First-principles data

Crystal  Symmetry  Case  Functional  Remark  Formation energy [eV per atom]
SrAuP  P-6m2  -  MS1  doubtful: it includes the strain energy of another functional's geometry  -0.95
Mg<sub>2</sub>Zn<sub>3</sub>SSe<sub>4</sub>  Imm2  -  PET-OMat-S (machine-learned potential)  -  -0.94
Ge<sub>2</sub>SeTe  Pmc2<sub>1</sub>  two-dimensional structure, 1 layer  rev-vdW-DF2  -  -0.01
cadmium cyanamide  I-42d  -  PET-OMAD-S (machine-learned potential)  -  0.08